According to r²SCAN, a Ga substitutional on Zr paired with a Nb substitutional on Zr in m-ZrO₂ (charge 0, atom: O with 1 Ga at 2.02 Å, 1 Nb at 2.05 Å and 1 Zr at 2.13 Å, 2.0 Å from the defect) has a ground-state Bader charge of O of -1.25 e and an O Bader charge variation ΔQ with respect to the perfect lattice of 0.05 e.
According to r2SCAN on r2SCAN+rVV10 geometries, a surface O atom (bonded to 2 H and 2 La; donating an H bond to F, donating an H bond to O; 0.2 Å above the adsorbate-free surface's top heavy atom) beside the adsorbed product of the step O-H* + WF6 → O-WF5* + HF on hydroxyl-terminated hexagonal La₂O₃(0001) with a surface OH density of 10.0 nm⁻² (areal coverage of 0.83 per square nanometer) (remark: one of several forms of this termination; the surface is metastable, as it has a lower form; the product may have lower forms) has a ground-state Bader charge of O of -1.39 e.
According to r2SCAN on r2SCAN+rVV10 geometries, an O atom (in C6O5W; bonded to C; 5.2 Å above the adsorbate-free surface's top heavy atom) of reacted W(CO)6 (split into C6O5W (on Ga and N) and O (on Ga)) on clean (101̄0)-oriented GaN surface (areal coverage of 1.01 per square nanometer) (remark: other products may be lower) has a ground-state Bader charge of O of -1.10 e.
At the r2SCAN on r2SCAN+rVV10 geometries level, a surface O atom (bonded to 2 Hf, and to Al of the adsorbate; level with the adsorbate-free surface's top heavy atom) beside intact adsorbed AlEt3 on bare monoclinic HfO2(001) (coverage 0.95 per nm²) (remark: the surface is metastable, as it has a lower form; at best metastable, as a reacted form is lower) shows a ground-state Bader charge of O of -1.45 e and an atoms-in-molecules (AIM) charge on O with the core vacancy present and its charge counted of -0.86 e.
According to r²SCAN, Mo on In's site next to interstitial O in bixbyite In2O3 (Ia-3) (charge +3, on the In site with 6 O at 2.13 to 2.23 Å, atom: O with 1 O at 1.46 Å, 1 Mo at 2.01 Å and 1 In at 2.23 Å, part of the defect) has a ground-state Bader charge of O of -0.58 e and an O Bader charge variation ΔQ with respect to the perfect lattice of 0.71 e.
At the r²SCAN level, a Li substitutional on Ga paired with a Li interstitial defect in β-Ga₂O₃ (charge -1, on the Ga site with 6 O at 1.94 to 2.08 Å, atom: O with 2 Ga at 1.79 Å and 1 Li at 1.83 Å, 1.8 Å from the defect) shows a ground-state Bader charge of O of -1.31 e and an O Bader charge variation ΔQ with respect to the perfect lattice of -0.01 e.
According to r²SCAN, Ca on Al's site next to Ga on Al's site in α-Al2O3 (R-3c) (charge -1, atom: O with 2 Al at 1.80 to 1.90 Å, 1 Ga at 1.88 Å and 1 Ca at 2.28 Å, 1.9 Å from the defect) has a ground-state Bader charge of O of -1.53 e and an O Bader charge variation ΔQ with respect to the perfect lattice of 0.15 e.
At the r2SCAN on r2SCAN+rVV10 geometries level, a surface O atom (bonded to H and Zn, and to Mg of the adsorbate; 0.1 Å above the adsorbate-free surface's top heavy atom) beside the adsorbed product of the step O-H* + MgCp2 → O-Mg(C5H5)* + CpH on hydroxylated w-ZnO(101̄0), 3.0 OH_t + 3.0 OH_b + 3.0 H₂O per nm² (areal coverage of 0.75 per square nanometer) (remark: the product may have lower forms) shows a ground-state Bader charge of O of -1.36 e and an atoms-in-molecules (AIM) charge on O with the core vacancy present and its charge counted of -0.82 e.
According to r²SCAN, La on Zr's site next to Y on Zr's site in HfZrO4 (Pc) (polar orthorhombic phase, Hf and Zr in alternate (001) planes, charge 0) has a q_Bader(O) averaged over 2 atoms 3.2 Å from the defect center of -1.35 e, a Q_O (Bader, single atom at r = 3.6 Å from the defect centre) of -1.34 e, a Q_O (Bader, single atom at r = 3.9 Å from the defect centre) of -1.36 e, a q_Bader(O) averaged over 2 atoms 4.0 Å from the defect center of -1.34 e, a q_Bader(O) averaged over 2 atoms 4.2 Å from the defect center of -1.32 e and a Q_Hf (Bader, single atom at r = 4.7 Å from the defect centre) of 2.65 e.
At the r²SCAN level, a Ga substitutional on Ti paired with a Mg substitutional on Ti in rutile TiO₂ (charge -3, atom: O with 1 Ti at 1.79 Å, 1 Ga at 1.93 Å and 1 Mg at 2.02 Å, 1.9 Å from the defect) shows a ground-state Bader charge of O of -1.21 e and an O Bader charge variation ΔQ with respect to the perfect lattice of -0.04 e.
At the r²SCAN level, an O interstitial defect in hexagonal VSi₂ (P6₂22) (other low-energy O position, 2 Si + 1 V coordination, distance to nearest ideal Si site 1.39 Å) shows a Bader charge on O of -1.67 e and an O Bader volume of 9.4 Å^3.
According to r²SCAN, a Si substitutional on Y paired with a Zr substitutional on Y in cubic Y₂O₃ (Ia3̄) (0 charge state, on the yttrium site with 6 oxygen neighbors between 2.25 and 2.33 Å) has a Q_O (Bader, single atom at r = 4.7 Å from the defect centre) of -1.46 e, a Q_Y (Bader, single atom at r = 4.8 Å from the defect centre) of 2.17 e and a Q_O (Bader, single atom at r = 4.9 Å from the defect centre) of -1.45 e.
At the r2SCAN on r2SCAN+rVV10 geometries level, a surface O atom (bonded to 2 Si, and to Hf of the adsorbate; 0.5 Å below the adsorbate-free surface's top heavy atom) beside intact adsorbed Hf(OMe)4 on amorphous SiO₂ with a surface fluorine density of 4.1 nm⁻² (areal coverage of 0.69 per square nanometer) (remark: one small patch, and a learned potential made the glass; the surface is metastable, as it has a lower form; at best metastable, as a reacted form is lower) shows a ground-state Bader charge of O of -1.57 e and an atoms-in-molecules (AIM) charge on O with the core vacancy present and its charge counted of -0.91 e.
According to r²SCAN, a Si substitutional on Ge paired with an Y substitutional on Ge in α-quartz GeO₂ (defect charge of -1) has a Q_O (Bader, single atom at r = 4.0 Å from the defect centre) of -1.26 e, a Q_Ge (Bader, single atom at r = 4.1 Å from the defect centre) of 2.48 e, a Q_O (Bader, single atom at r = 4.9 Å from the defect centre) of -1.26 e and a Q_Ge (Bader, single atom at r = 4.9 Å from the defect centre) of 2.48 e.
At the r²SCAN level, a C interstitial paired with an O interstitial defect in 4H-SiC (P6₃mc) (4H polytype, charge -2, on the C site with 4 Si at 1.88 to 1.90 Å, atom: O with 1 C at 1.44 Å and 3 Si at 1.86 to 2.01 Å, part of the defect) shows a ground-state Bader charge of O of -1.49 e.